Computed values

1. Nd₃BaN [Pm3̄m]: PET-OMat-S (machine-learned potential) lowest optical phonon at the zone centre (negative if imaginary) 32.94 cm⁻¹
2. HfRuI₆ [P3̄1m], under biaxial strain of -0.75% in the (0001) plane: rVV10 lowest optical phonon at the zone centre (negative if imaginary) -47.90 cm⁻¹
3. InAl₅N₄As₂ [R3], under biaxial strain of +2.4% in the (0001) plane: PBEsol lowest optical phonon at the zone centre (negative if imaginary) 84.16 cm⁻¹, mean electronic relative permittivity 7.322, long-wavelength refractive index (mean over directions) 2.706
4. VFe₄AlPb₂ [R3̄m]: PBEsol lowest optical phonon at the zone centre (negative if imaginary) 83.77 cm⁻¹
5. ordered Ga₀.₅Al₀.₅P [C2/m]: r²SCAN lowest optical phonon at the zone centre (negative if imaginary) 80.00 cm⁻¹
6. CaRu₂GeAs [I4mm], under biaxial strain of -0.5% in the (100) plane: r²SCAN lowest optical phonon at the zone centre (negative if imaginary) 145.0 cm⁻¹
7. GaAlAsSb [Pmm2]: r²SCAN lowest optical phonon at the zone centre (negative if imaginary) 72.83 cm⁻¹, mean lattice thermal conductivity at 300 K 37.52 W/(m K), mean lattice thermal conductivity at 300 K with a single isotope of each element 38.22 W/(m K)
8. Na₂AlGaTe₄ [I4̄2m]: PBEsol lowest optical phonon at the zone centre (negative if imaginary) 65.23 cm⁻¹